{"formula": "reaction TiF4* → TiF3* + F* on Al-terminated γ-TiAl(110) precovered with 6.6 C2H5 per nm²", "case": "A = 1.37 nm²", "xc": "harmonic transition-state theory on r2SCAN+rVV10//rev-vdW-DF2", "remark": "the same calculation in rev-vdW-DF2 missed its lab check on clean surfaces' barriers; the surface itself rearranges; the layer rearranges into a higher form than its reference, and a lower one may exist; may include a further rebuilding of the surface; any barrier to entering the layer is left out; the slab's lower magnetic state isn't used; may be too fast, as any rise to the separated fragments isn't counted", "log10 of the reactive sticking coefficient at 300 °C, neglecting site blocking by the layer": -1.6}
{"formula": "cyclo[CH2CH2CH2CHCH]* → cyclo[CH2CH2CHCHCH]* + H* on Hf/N-terminated HfN(100)", "xc": "optB88-vdW//rev-vdW-DF2", "remark": "the same calculation in rev-vdW-DF2 missed its lab check", "intrinsic activation energy of the surface step, from the adsorbed reactant [eV]": 0.81, "transition-state energy referenced to the vapour-phase reactant [eV]": -0.51}
{"formula": "Cu (copper)", "sg": "Fm-3m, cubic", "case": "Ir_Cu + O_i defect complex, 108-site supercell, pair separation 2.08 Å, 4 common host neighbors, O coordinated by 5 Cu", "xc": "r2SCAN", "change in relaxation volume upon pair formation [Å³]": 0.0, "largest shift in position of any host atom [Å]": 0.30, "Bader charge on Ir [e]": -0.42, "shortest Ir-Cu interatomic distance [Å]": 2.51, "offset Δr(Ir) from the lattice site [Å]": 0.13, "Bader charge on O [e]": -1.09}
{"formula": "the reaction Ni(CH2CHCH2)(Cp)* → Ni(Cp)* + CH2CHCH2* on Si-terminated NiSi2(111) precovered with 5.2 I per nm²", "case": "1.15 nm² cell", "xc": "rev-vdW-DF2", "remark": "this method missed its lab check on clean surfaces' barriers", "intrinsic activation energy of the surface step, from the adsorbed reactant [eV]": 0.68}
{"formula": "MgO", "sg": "Fm-3m", "case": "interstitial C, charge +4, no free-carrier scattering, 1e20 defects/cm³", "xc": "HSE06 (partly with r2SCAN force constants) + T-matrix and Boltzmann transport", "remark": "the same calculation in r2SCAN missed its lab check on dopants that give free carriers; the defect's scattering is probably a little low", "lattice thermal conductivity κL at room temperature for a boundary mean free path of 20 nm [W/(m K)]": 13.3, "lattice thermal conductivity κL at room temperature for a boundary mean free path of 100 nm [W/(m K)]": 19.1, "lattice thermal conductivity κL at room temperature for a boundary mean free path of 1000 nm [W/(m K)]": 25.5}
{"formula": "bare W(110)", "case": "C atom (bonded to 3 H and Al) of intact adsorbed AlMe2Cl, coverage 0.88 per nm²", "xc": "r2SCAN+rVV10", "remark": "at best metastable, as a reacted form is lower", "C-H bond distance [Å]": 1.09, "C-Al bond distance [Å]": 1.96, "vertical position with respect to the top non-H surface atom prior to adsorption [Å]": 3.8}
{"formula": "IrO2", "sg": "P42/mnm", "case": "rutile-type structure, in shear on (001) along [010], other stresses relaxed", "xc": "PBEsol", "true shear stress at a shear strain of 1.4% [GPa]": 1.57, "true shear stress at a shear strain of 3.5% [GPa]": 3.94, "true shear stress at a shear strain of 7% [GPa]": 7.87, "true shear stress at a shear strain of 10.5% [GPa]": 11.8, "true shear stress at a shear strain of 14% [GPa]": 15.8, "true shear stress at a shear strain of 17.5% [GPa]": 19.7}
{"formula": "A-type lanthanum oxide", "case": "nitrogen-germanium pair (N_O–Ge_La), charge +2, at a 4-fold site of O, C1 symmetry, further mode above the host's phonon bands: the only one calculated, largest on an O with 1 Ge, 3 La, 5 O and 1 N as neighbours", "xc": "r2SCAN", "remark": "the defect has a further local mode, which wasn't calculated", "harm. freq. [cm^-1]": 706}
{"formula": "cubic Sc2O3", "sg": "Ia-3", "case": "Co migration by the interstitial mechanism, path: the lowest for long-range travel, charge +1", "xc": "PBEsol", "remark": "the supercell may bias an open shell's anisotropy; not checked against measurements", "ΔP_min, lowest principal value of the transition-state elastic dipole tensor less the orientational average of the ground-state one (P > 0 for expansion) [eV]": -2.8, "middle principal value of the elastic dipole difference between the transition state and the orientational average of the ground state, positive for expansion [eV]": 7.2, "largest principal value of the saddle-point elastic dipole tensor relative to the orientationally averaged ground-state dipole tensor (positive for lattice expansion) [eV]": 8.4}
{"formula": "monoclinic hafnium oxide", "case": "nitrogen-silicon pair (N_i–Si_Hf), charge +2, spin 1/2, about C1 symmetry, nucleus: O with 3 Hf at 2.05 to 2.13 Å, 2.51 Å from the atom with the most spin", "xc": "HSE06", "a_iso(¹⁷O) [MHz]": -5.05, "A_dip(¹⁷O) (A∥ = A_iso + 2A_dip) [MHz]": -2.09, "integrated spin magnetization in the atom's Voronoi volume [electrons]": 0.012, "integrated s spin density inside the atomic PAW sphere [electrons]": 0.001, "Np↑ − Np↓ in the atom's PAW sphere [electrons]": 0.008}
{"formula": "Si on Hf's site near the interface of Hf0.5Zr0.5O2/SiO2 on Si(001)", "case": "0.8 Å into the amorphous SiO2 from interface 2, the first interface of SiO2 with Hf0.5Zr0.5O2, at a site bonded to 5 O", "xc": "HISS", "remark": "one site in one model; shallow levels aren't counted; includes a wider rearrangement of the stack", "charge state stable for all Fermi levels in the Si band gap [e]": 0.00}
{"formula": "alpha-gallium nitride", "case": "sulfur-boron pair (S_N–B_Ga), charge +1, Cs symmetry, local vibrational mode: the 6th highest of 8, in a phonon gap", "xc": "r2SCAN", "remark": "its lab check passed, but had no case like this", "harm. freq. [cm^-1]": 435, "harmonic local-mode frequency with boron-10 substituted for the defect's boron-11 atom [cm^-1]": 439, "harmonic vibrational frequency with one ¹⁴N atom 1.60 Å from the defect's B replaced by ¹⁵N [cm^-1]": 430}
{"formula": "monoclinic gallium oxide", "case": "substitutional titanium impurity at the gallium site (Ti_Ga), charge 0, spin 1/2, on the Ga site with 6 O at a mean 2.00 Å, about Cs symmetry, nucleus: O with 2 Ga at 1.84 Å and 1 Ti at 1.96 Å, 1.96 Å from the atom with the most spin", "xc": "HSE06", "Np↑ − Np↓ in the atom's PAW sphere [electrons]": -0.009}
{"formula": "bare tetragonal SrTiO3(001), SrO-ended", "case": "ordered monolayer of the carboxylic acid C7H6O2 (R-COOH → RCOO* + H*, R = phenyl, H* on a surface anion), grafting density 4.95 molecules/nm², 3 per simulation cell", "xc": "optB88-vdW on rev-vdW-DF2 geometries", "remark": "this kind of calculation missed its lab check; such changes were mostly too negative", "coating-induced work function change Δφ from the vacuum level shift under flat-band conditions [eV]": 1.65}
{"formula": "rhombohedral LaAlO3", "sg": "R-3c", "case": "Hf on Al's site next to interstitial H, charge 0, C1 symmetry, local vibrational mode: the 2nd highest of 3 found about its light atoms", "xc": "PBEsol at r2SCAN's lattice", "harm. freq. [cm^-1]": 1435}
{"formula": "gaseous Nb(O)Et3⁺", "case": "doublet, rearranged, cation of: triethyloxoniobium", "xc": "ωB97X-D3(BJ)", "zero-point vibrational energy [eV]": 5.310}
{"formula": "Ga-terminated GaSb(001) capped with Al2O3", "case": "Ga atom (bonded to 4 Sb at 2.63 to 2.67 Å; 6.7 Å into the GaSb from the interface) in a stack", "xc": "r2SCAN ΔSCF on HSE06 geometries", "remark": "atoms' shifts narrowly missed their lab check; one small model of the interface", "Ga 2p core-electron binding energy shift (ΔCEBE), with the GaSb interior average set to zero [eV]": 0.02}
{"formula": "α-cristobalite SiO2(101) surface with 4.9 single silanol groups per nm²", "case": "C atom (in C7H17HfN2O2; bonded to H and 2 O) of the adsorbed product of the step O-Hf(NEtMe)3* + HCOOH → O-Hf(NEtMe)2(O2CH)* + HNEtMe (earlier: Hf(NEtMe)4 binds at O-H and loses NEtMe as HNEtMe), 0.61 nm⁻² coverage", "xc": "r2SCAN on r2SCAN+rVV10 geometries", "remark": "the product may have lower forms", "C Bader charge (ground state) [e]": 1.61}
{"formula": "amorphous indium gallium zinc oxide with an atomic ratio of In:Ga:Zn = 1:2:1", "case": "Ga atom (neighbours O at 1.88, 1.88, 1.95, 2.02 and 2.08 Å; nearest metal Ga at 2.78 Å; 3.63 Å from the defect) at an O vacancy (charge +2; the missing O was bonded to 1 In and 3 Ga; nearest metals In at 2.0 Å, Ga at 2.3 Å, Ga at 2.3 Å, Ga at 2.6 Å and Ga at 3.4 Å)", "xc": "r2SCAN ΔSCF", "remark": "not checked against measurements; a learned potential made the glass; includes a lasting rearrangement of the glass; without the cell's charged background, about 0.2 eV higher per unit of positive charge", "Ga 2p core-level binding energy shift relative to the Ga average in the defect-free film [eV]": 0.53}
{"formula": "initially bare monoclinic ZrO2(-111), then modified (O replaced by 2 Br: 5.3 per nm²)", "case": "recoil ejection of ZrBr2 from the surface, kick along the outward normal to the group ZrBr2 as a whole, which has 2 Zr-O and 2 Zr-Br bonds to the surface and whose Zr lies 1.93 Å below the highest atom, 1.33 nm² cell at 0 K, one trajectory after a recoil of 12.04 eV, the departing fragment being the kicked atoms with any ligands that hung on them, less any that have broken away", "xc": "r2SCAN molecular dynamics", "remark": "may be off, as the trajectory didn't conserve energy well", "inward force on the departing fragment at 167.42 fs [eV/Å]": -3.36, "inward force on the departing fragment at 202.58 fs [eV/Å]": -0.57, "inward force on the departing fragment at 245.78 fs [eV/Å]": -1.13, "inward force on the departing fragment at 292.1 fs [eV/Å]": 0.10}
{"formula": "H3PO4-promoted aqueous-phase hydrolysis of the Si-Ge linkage in the SiH(OH)2-GeH3 cluster representing SiGe", "case": "associative pathway, 3 additional explicit waters, etchant concentration 1 mol/L", "xc": "ωB97M-V/C-PCM//B3LYP-D4", "remark": "this method missed its lab check; ωB97M-V's barriers for Ge and SiGe are far above those from measured etch rates", "Gibbs free energy barrier at 25 °C (largest rise from the reactants or any preceding minimum) [kJ/mol]": 85.3, "log₁₀(k_TST/s⁻¹) per bond (25 °C, [etchant] = 1 M)": -2.2}
{"formula": "gaseous ReO2", "case": "name: rhenium dioxide", "xc": "G0W0@ωB97X-D3(BJ)//ωB97X-D3(BJ)", "remark": "not checked against measurements", "vertical ionization energy from occupied level 13 (counted from the HOMO, degenerate levels as one) [eV]": 29.7}
{"formula": "MoN (molybdenum mononitride)", "sg": "Pnma, orthorhombic", "case": "diffusion of interstitial germanium, a > c > b", "xc": "r2SCAN", "Bader charge on Ge at the saddle point [e]": 0.63, "m_Ge at the TS [Bohr magnetons]": 0, "V_rel (saddle point) [Å³]": 23.3, "shortest Ge–N separation in the transition-state geometry [Å]": 1.75, "shortest Ge–Mo separation in the transition-state geometry [Å]": 2.22}
{"formula": "C (carbon)", "sg": "Fd-3m, cubic", "case": "substitutional tungsten (W_C), charge -1, spin 1/2, about D2d symmetry, nucleus: C with 4 C at 1.52 to 1.54 Å, 5.06 Å from the atom with the most spin, mean of 4 alike", "xc": "r2SCAN on HSE06 geometries", "remark": "in a test radical the isotropic part was over 25% off the all-electron value", "¹³C isotropic hyperfine parameter a_iso [MHz]": 3.98, "¹³C anisotropic hyperfine parameter b (A∥ = a + 2b) [MHz]": 0.16}
{"formula": "ordered Ga0.5Al0.5Sb", "sg": "P-4m2, tetragonal", "case": "interstitial titanium atom (Ti_i), alloy with an ordered atomic arrangement", "xc": "HSE06", "nearest-neighbor Ti-Ga distance (charge state +2) [Å]": 2.78, "nearest-neighbor Ti-Ga distance (charge state +1) [Å]": 2.72}
{"formula": "N2O* → N2* + O* on Rh(111) at a MeCp precoverage of 1.9 nm⁻²", "case": "A = 1.57 nm²", "xc": "r2SCAN+rVV10//rev-vdW-DF2", "remark": "not checked against measurements; the slab's lower magnetic state isn't used", "reaction energy E_rxn, non-interacting separate adsorbates [eV]": -2.43}
{"formula": "bare AlN(10-10)", "case": "ordered monolayer of the carboxylic acid C19H38O2 (R-COOH → RCOO* + H*, R = octadecyl, H* on a surface anion), 2.59 molecules per nm², 2 per cell", "xc": "optB88-vdW on rev-vdW-DF2 geometries", "remark": "this kind of calculation missed its lab check; such changes were mostly too negative", "coating-induced work function change Δφ from the vacuum level shift under flat-band conditions [eV]": -1.43}
{"formula": "gaseous MoH2F3", "case": "name: trifluorodihydridomolybdenum", "xc": "binary-encounter-Bethe (BEB) theory on G0W0 levels//ωB97X-D3(BJ)", "remark": "not checked against measurements", "electron-impact ionization rate constant (Maxwellian EEDF, Te = 2 eV) [m³/s]": 1e-16, "electron-impact ionization rate constant (Maxwellian EEDF, Te = 3 eV) [m³/s]": 9.7e-16, "electron-impact ionization rate constant (Maxwellian EEDF, Te = 5 eV) [m³/s]": 7.7e-15, "electron-impact ionization rate constant (Maxwellian EEDF, Te = 10 eV) [m³/s]": 4.8e-14}
{"formula": "bare rutile GeO2(110)", "case": "reaction Ge(HCOO)4* + 4 H* (on O) → Ge vacancy holding 4 H + Ge(HCOO)4(g) at a top Ge atom (originally bonded to 5 O), 1.43 nm² cell", "xc": "rev-vdW-DF2//r2SCAN+rVV10", "remark": "not checked against measurements; a state may be metastable; sensitive to the slab's thickness", "energy cost of releasing the etch product from the surface into the gas phase [eV]": 2.15}
{"formula": "clean Ge(111)-2×2 adatom surface", "case": "reaction GeCl4(g) → GeCl3* + Cl* (dissociative adsorption; GeCl3 goes to the Ge rest atom and Cl to the Ge adatom) at an adatom and the nearest rest atom (bare Ge and bare Ge), surface supercell of 1.66 nm²", "xc": "transition-state theory on rev-vdW-DF2//r2SCAN+rVV10", "remark": "r2SCAN+rVV10 missed its lab check on barriers; the saddle may be that of another motion", "log10 of the reaction rate per free site in s⁻¹ from the gas at 1 Torr and 400 °C": 4.4, "log10 of the reaction rate per free site in s⁻¹ from the gas at 1 Torr and 500 °C": 4.0}
{"formula": "bare RuAl(110)", "case": "ordered monolayer of the sulfonic acid C8H18O3S (R-SO3H → RSO3* + ½ H2, R = octyl)", "xc": "r2SCAN+rVV10 on rev-vdW-DF2 geometries", "remark": "this kind of calculation missed its lab check; r2SCAN+rVV10's magnetism here may be an artefact", "coverage Γ with the lowest energy per adsorbed molecule (3.19 or 3.99) [molecules/nm²]": 3.99}
{"formula": "adsorbed pyridine on the bare Re(0001) surface", "case": "undissociated, 0.95 molecules/nm²", "xc": "r2SCAN+rVV10", "remark": "this method missed its lab check", "adsorption energy, defined as E(adsorbate/surface) − E(surface) − E(free adsorbate) [eV]": -2.64}